Calculated properties

r2SCAN+rVV10 run on CoPtZn₂ (P4/mmm), neutral Zn-on-Co antisite, 32-site supercell finished: mean density of states in a window of roughly ±0.4 eV centred on EF = 0.316 states/eV per atom, spin polarization near the Fermi level = -12.31 %, total spin moment ms of the cell = 10.15 Bohr magnetons, largest atomic spin magnetic moment = 1.681 Bohr magnetons
r2SCAN run on Ta₃Zn₂N (P4₁32), (001) surface, 5.2 Å thin film finished: mean nearest-neighbour distance = 2.216 angstrom, film thickness (nucleus to nucleus) = 4.441 angstrom, separation of the closest pair of atoms = 1.971 angstrom